Simulation summary

We ran r²SCAN on an N dangling bond (backed by two Si) near the interface of Si3N4 on the polar faces of GaN (2.4 Å into the amorphous Si3N4 from interface 2, the N face, (000-1), of GaN against Si3N4, total charge 0, reaction: N-H + H′2 → N-H′ + HH′) (remark: one path at one site in one model; an end point may not be fully relaxed; more than one step, with one saddle converged; not checked against measurements) and found that its relative energy of the transition structure (zero: neutral passivated defect alone + gaseous H2) is 1.51 eV.